DFT-r2SCAN run on cubic Y3Sb5O12 (I-43m, No. 217), (100) surface finished: surface energy per unit area = 1.0 J m⁻²
DFT-r2SCAN run on orthorhombic CaSF (Cmce, No. 64) finished: calculated VBM–CBM gap = 1.7 eV
DFT-r2SCAN run on cubic Hf2ReIr (Fm-3m, No. 225) finished: bulk modulus K = 224 GPa
DFT-r2SCAN run on ScCoC2 (Amm2) finished: net spin moment = 0.0 μB per atom